Compound  Space group  System  Functional  Remark  Result
Al₄NiY  Cmcm, #63  -  r²SCAN  -  magnetization M 0.00 Bohr magnetons per atom
Ru₃Ta  Pm-3m, #221  Nb at infinite dilution  r²SCAN  -  E_sol(Nb) -0.86 eV; enthalpy of solution of Nb at saturation -0.07 eV; ΔV_rel(Nb) 0.0 Å3
CaO₄Sr  C2/m, #12  -  r²SCAN  -  mass density 4.09 g/cm³; energy above the convex hull of competing phases 53 meV/atom; E_coh per atom 4.62 eV atom⁻¹
Al₄CoLu₂Si₂  I4/mmm, #139  (001)-oriented surface  r²SCAN  on (001), next to Lu and Si  r2SCAN E_act for H₂_ads dissociation 0.83 eV; activation barrier Ea for dissociative adsorption of H₂(g) calculated with the r2SCAN functional 0.645 eV; r2SCAN transition-state energy for H₂ dissociation 0.64 eV
spinel Co₂O₄Ti  Fd-3m, #227  -  r²SCAN  -  volume 10.6 Å3/atom
O₁₁Sn₄Sr₄  P1, #1  -  r²SCAN  -  magnetization M 0.00 Bohr magnetons per atom
CuGeHf  Pnma, #62  -  GGA-PBEsol  -  formation enthalpy -0.56 eV atom⁻¹
MoPt3Si4  Pnma  -  GGA-PBEsol  -  mass density 11.28 g/cm³; energy above the convex hull of competing phases -2 meV/atom; DOS at EF 0.21 per eV per atom
Ge₃Hf₃V₂  P6₃/mcm, #193  (10-10)-oriented surface  r²SCAN  on (10−10), N next to V, H to Hf and V  DFT-r2SCAN energy of side-by-side NH₃ dissociation products -2.21 eV
RbSbTe2  R-3m  -  r2SCAN+rVV10  -  mass density 5.21 g/cm³; energy above the convex hull of competing phases -4 meV/atom; E_coh per atom 2.76 eV atom⁻¹
InLiS₂  Pna2₁, #33  -  an optimally tuned hybrid (PBE-based, with a spin-orbit correction)  -  calculated energy difference ΔEg between the smallest direct and fundamental band gaps using the optimally tuned (OT) hybrid 0.00 eV
Mo3MnB4  Pmm2  (111) surface, slab: large  learned potential, on a structure that it relaxed and DFT didn't  -  ΔE_H* (MLFF energy and relaxation, not DFT-relaxed) -0.478 eV
Ba8CdSn7O16  Cm  -  r²SCAN  -  electronic dielectric permittivity εel (r2SCAN meta-GGA) 5.35
CaCuF4  I4/mcm  (112) surface  r2SCAN+U+rVV10  -  surface energy γ 0.77 J m-2
PrRh₂Zn₄  P4₂/mnm, #136  (110)-oriented surface  r²SCAN  -  WF 4.20 eV
CsNdS₂  R-3m, #166  -  r2SCAN+rVV10  -  volume 30.9 Å3/atom
Br₂O₈Pr₂Zr₃  Pbcn, #60  -  r²SCAN  -  compression modulus 72 GPa
AlInPd₂  P4/mmm, #123  -  r²SCAN  -  magnetization M 0.00 Bohr magnetons per atom
GaNO₂Zn₂  Cmc2₁, #36  -  B3LYP  -  calculated band gap 2.86 eV
CoHPrSb  P4/nmm, #129  -  r²SCAN  -  formation enthalpy -0.64 eV atom⁻¹
Heusler Pd2ZrAl  Fm-3m  neutral Pd vacancy, Pd-rich  r²SCAN  -  ΔEf 1.21 eV
BiCuSr  P6₃/mmc, #194  (10-12)-oriented surface  r2SCAN+rVV10  -  WF 3.50 eV
AuMgPd₂  I4/mmm, #139  (100)-oriented surface  r²SCAN  -  WF 4.59 eV
GeO₄₀S₈Sn₇  P-1, #2  -  r2SCANh  -  calculated band gap 4.81 eV
Au₇Ba₄F₃₂Lu  P1, #1  -  HSE  -  calculated band gap 4.40 eV
ZrPdSi  Pnma  (210) surface  GGA-PBEsol  -  surface energy γ 2.01 J m-2
Ge₄STe₃  R3m, #160  (11-20)-oriented surface  r2SCAN+rVV10  -  surface energy γ 0.34 J m-2
Ti5Al3  I4/mcm  -  r²SCAN  -  magnetization M 0.00 Bohr magnetons per atom
elpasolite Cl₆Cs₂MoNa  -  -  r2SCAN+U+rVV10  -  magnetization M 0.00 Bohr magnetons per atom
Au₁₂Bi₁₆CeLa₁₁  P-4, #81  -  HSEsol  -  volume 26.8 Å3/atom
AlGaN₂  P3m1, #156  -  HSE  -  calculated minimum direct band gap 4.25 eV
InAlN2  P3m1  -  r2SCAN+rVV10  -  volume 12.8 Å3/atom